Computed values

With r²SCAN, we obtain for Hg3S2F2 (space group I2_13) a heat of formation of -0.9 eV atom⁻¹.

Calculations on RbVWBr6 (space group P-6m2) with r²SCAN+U+rVV10 yield a mean atomic volume of 34 Å³/atom.

With r²SCAN, we obtain for Nd4Cu3MoO12 (space group Pmn2_1) (remark: 4f levels left out) a theoretical electronic band gap of 0.9 eV.

With r²SCAN+rVV10, we obtain for InGaS2 (space group R3m) a density ρ of 4.33 g/cm³ and an E_coh of 3.65 eV atom⁻¹.

Calculations on AgCuCl4 (space group P-1) with r²SCAN+rVV10 yield a theoretical electronic band gap of 0.5 eV.

With r²SCAN, we obtain for LiMoF6 (space group Fm-3m) a density ρ of 3.06 g/cm³ and an E_coh of 4.42 eV atom⁻¹.

Calculations on NiBe7B (space group R3m) with r²SCAN yield an incompressibility of 139 GPa.

With r²SCAN, we obtain for AgSrTeF (space group P4/nmm) a heat of formation of -2.2 eV atom⁻¹.

With r²SCANh, we obtain for Pb2YF7 (space group I4) a theoretical electronic band gap of 5.6 eV.

Calculations on KCd4Bi3 (space group P4/mmm) with r²SCAN yield a heat of formation of -0.2 eV atom⁻¹.

Calculations on Cu4Co5O9 (space group Cm) with r²SCAN+U yield a mean atomic volume of 10 Å³/atom.

With HSE, we obtain for RbK2Ag3Sb2 (space group R-3m) a theoretical min. direct gap of 1.82 eV and a density ρ of 4.63 g/cm³.